First-principles data

Cl diffusion along the Σ5 (001) twist grain boundary in fcc Cu | r2SCAN (remark: this method missed its lab check; may depend on the cell's width) | Cl interstitial(cy) migration barrier along [310]: 0.46 eV | Cl interstitial(cy) migration barrier along [-130]: 0.46 eV